r2SCAN+U+rVV10 gives Mn5VO12 (C2/m, No. 12) a principal EFG component V_zz at the V site of 7.69 ×10²¹ V/m², an asymmetry parameter η of the V EFG tensor of 0.02, a size of the V NMR quadrupolar coupling C_Q of 9.67 MHz and a highest ν_NQR(V) of 2.07 MHz.